At the PW6B95-D3(BJ)//ωB97X-D3(BJ) level, the product complex of the gas-phase oxygen transfer CoCp(CO) + N2O → CoOCp(CO) + N2 (triplet) (remark: not checked against measurements) shows an enthalpy relative to the separated reactants at 298 K of -111.5 kJ/mol.
At the transition-state theory on optB88-vdW//r²SCAN+rVV10 level, the reaction Mo(cht)(CO)3 → Mo(cht)(CO)2* + CO (Mo(cht)(CO)3 = tricarbonyl(cycloheptatriene)molybdenum) at a full inhibitor layer of acetic acid (bound by AcOH + OH* → C2H3O2* + H2O; 3.4 per nm²), less one molecule per cell, on amorphous SiO2 with 4.1 OH per nm² (1.45 nm² cell, gas at 10 Pa) (remark: not checked against measurements; from a constrained structure, not a true saddle; one patch of a glass that a learned potential made; the slab has a lower form; with estimated vibrations) shows a log10(k/s⁻¹) from the adsorbed state at 250 °C of -8.2.
At the r²SCAN+rVV10 level, O2 adsorbed on bare TiN(111), ending in Ti (coverage 1.08 per nm², reacted: split into 2 × O (on Ti), 1 O-O bond opened) (remark: the slab's magnetism is unchecked; the slab's magnetism is probably much exaggerated) shows a Bader net charge of the original adsorbate of -2.53 e, a Φ(with adsorbate) − Φ(without adsorbate) of 0.01 eV and an adsorbate spin magnetic moment from Hirshfeld partitioning (absolute value) of 0.04 μ_B.
At the r²SCAN+rVV10 level, one CO molecule in hydrogenated amorphous carbon with 36 atomic percent hydrogen (simulated as C₉₆H₅₄) (at one cell's lowest site, centred 2.64 Å from the nearest atom of the undisturbed glass, closest contact O to H 2.67 Å) (remark: not checked against measurements; the glass is a bond-switching model; for the intact gas, which may also react with the glass) shows an incorporation energy relative to the isolated gas species (negative if bound) of -0.33 eV and a zero-point energy correction to the solution energy of 0.02 eV.
At the optB88-vdW//r²SCAN+rVV10 level, the reaction O-H* + MoCl5 → O-MoCl4* + HCl at a full inhibitor layer of butylphosphonic acid (bound by BuPO3H2 + OH* → PC4H10O3* + H2O; 5.6 per nm²), less one molecule per cell, on Cu2O(100) with 5.6 bridging OH per nm² (a model of copper's native oxide) (1.43 nm² cell) (remark: not checked against measurements; a higher saddle may lie on the way; a surface atom is drawn up, over an unknown barrier; an unconfirmed saddle; its electronic state is in doubt; the adsorbed precursor is ionized, so this holds only at about one per cell; the reference layer relaxed to a lower form) shows an activation barrier from the adsorbed state of 1.31 eV.
At the r²SCAN-D4//ωB97X-D3(BJ) level, the gas-phase dissociative electron attachment e⁻ + GaMe(O2CH) → GaMe + O2CH⁻ (remark: not checked against measurements) shows a thermochemical onset at 0 K of -0.08 eV.
At the r²SCAN+rVV10 level, one Cs atom on free-standing pristine monolayer 1H-MoSe2 (where it lands) (remark: the spin state depends on the k-mesh) shows a m_Hirshfeld(Cs) of 0.00 μ_B and a total spin magnetic moment of 1 μ_B.
At the PBEsol on HSE06 geometries level, substitutional N on the O site in InGaZnO₄ (space group P2/m) (Ga and Zn ordered in rows, charge +1, spin 1, on the O site with 2 Ga and 2 Zn at a mean 1.99 Å, about Cs symmetry, nucleus: Ga with 4 O at 1.87 to 2.19 Å and 1 N at 1.95 Å, 1.95 Å from the atom with the most spin) (remark: this charge is never the stable one; the isotropic part lacks core polarization) shows a ⁶⁹Ga isotropic hyperfine coupling of -81.8 MHz and a dipolar hyperfine coupling T(⁶⁹Ga) (A∥ = A_iso + 2T) of 0.81 MHz.
At the r2SCAN meta-GGA level, interstitially incorporated H close to where the SiO₂ film meets the Si(001) substrate in model 2 (7.3 Å into the Si from interface 1, bonded to 2 Si at charge +1, bonded to 1 Si at charge -1) (remark: one site in one model; shallow levels aren't counted; its depth differs with its charge) shows an equilibrium charge state at E_F = E_VBM of Si of 1 e and a defect charge state with the Fermi level at the Si conduction band edge of -1 e.
According to PBE0-D3(BJ), the gas-phase reaction AsH2(NEt2) → AsH3 + EtN=CHMe (remark: not checked against measurements) has a 298 K reaction enthalpy of 44.1 kJ/mol and a molar reaction entropy Δ_rS_m at 298 K and 1 bar of 165 J/(mol K).
At the r²SCAN+rVV10 level, the reaction Si-O + HF → Si-F + H-O of one molecule with one Si-O bond in amorphous organosilica (SiCOH) with a quarter of its siloxane linkages replaced by Si-CH₂-Si (represented by Si₃₂C₁₆O₄₈H₃₂) (at one 1.62 Å bond picked as typical, with the attacked Si bonded to 4 O, and the leaving O to 2 Si at an angle of 144° to the bond, in the product) (remark: the glass is a bond-switching model) shows a Bader atomic charge Q of the attacked silicon centre of 3.29 e, a net Bader charge on the departing O of -1.49 e, a Bader charge on the F atom of the molecule of -0.86 e and a Bader charge on the transferred H atom of 0.67 e.
According to PBE0-D3(BJ) on r²SCAN+rVV10 geometries, the reaction Si-O + HCl → Si-Cl + H-O of one molecule with one Si-O bond in organosilicate glass (SiCOH) with two methyl groups to three Si (modelled as Si27C18O45H54) (at one 1.62 Å bond picked as typical, with the attacked Si bonded to 4 O, and the leaving O to 2 Si at an angle of 145° to the bond) (remark: barely checked against measurements; the glass is a bond-switching model; probably about 0.2 eV too low, to judge by coupled cluster on molecules) has a transition-state energy relative to the gas-phase molecule and pristine glass of 1.31 eV and an activation barrier ΔE‡ referenced to the molecule's most stable precursor state at the bond of 1.67 eV.